DFT results

- Ag₄Au₄SeS₃ (Cm): GGA-PBEsol max. Γ phonon freq. (computed cell) 320.0 cm⁻¹
- LaYV₂O₈ (I4̄): HSE max. Γ phonon freq. (computed cell) 876.9 cm⁻¹, mixing energy relative to YVO₄ and LaVO₄ in the I41/a structure 13.06 meV/atom
- Ga3AlAsSbP2 (Pmm2): HISS+SOC max. Γ phonon freq. (computed cell) 419.4 cm⁻¹, mixing energy relative to Ga₃AlAsSb₃ and Ga₃AlAsP₃ in the Pmm2 structure 31.91 meV/atom
- Cu8SeO3 (F-43m): MACE-MPA-0+D3(BJ) (machine-learned potential) max. Γ phonon freq. (computed cell) 702.7 cm⁻¹
- WSO₂ (Cmmm): PET-MAD-S 1.6 (machine-learned potential) max. Γ phonon freq. (computed cell) 911.5 cm⁻¹
- MgCd3SeSTe2 (Pm): HSE max. Γ phonon freq. (computed cell) 299.9 cm⁻¹, mixing energy relative to MgCd₃Se₂Te₂ and MgCd₃S₂Te₂ in the Amm2 structure 1.747 meV/atom
- Ra₂SrCaBr₈ (C2/m): PET-MAD-S 1.6 (machine-learned potential) max. Γ phonon freq. (computed cell) 146.3 cm⁻¹, mixing energy relative to RaSrBr₄ and RaCaBr₄ in the R3̄m structure 0.299 meV/atom
- AlInGa₄P₄Sb₂ (P1): HSE max. Γ phonon freq. (computed cell) 418.3 cm⁻¹, mixing energy relative to InGa₂P₂Sb and AlGa₂P₂Sb in the Cm structure 2.308 meV/atom
- KSe (P63/mmc): r2SCAN+D3(BJ) max. Γ phonon freq. (computed cell) 257.7 cm⁻¹
- ordered GaSe₀.₅S₀.₅ (P1): PET-OMat-S+D3(BJ) (machine-learned potential) max. Γ phonon freq. (computed cell) 331.4 cm⁻¹, mixing energy relative to GaS and GaSe in the R3̄m structure 4.229 meV/atom
- MgCdZnSe₃ (Imm2): GGA-PBEsol max. Γ phonon freq. (computed cell) 305.6 cm⁻¹
- tetragonal SrSnO₃: r²SCAN max. Γ phonon freq. (computed cell) 772.3 cm⁻¹